* KTl2Co2F7 [C2]: hybrid DFT (HSE06) theoretical minimum vertical gap between the valence and conduction bands 4.24 eV, theoretical band-gap energy (incl. SOC) 4.04 eV
* Ca3Zn4 [Cmcm, No. 63]: DFT (r2SCAN) unscreened Drude plasma energy 3.67 eV, minimum unscreened plasma energy over polarizations 2.06 eV, lowest plasmon frequency 10.72 eV, −ε′/ε″ (633 nm) 0.94, solar absorptance of an opaque sample 31 %, visible transmittance T_vis at a film thickness of 10 nm 38 %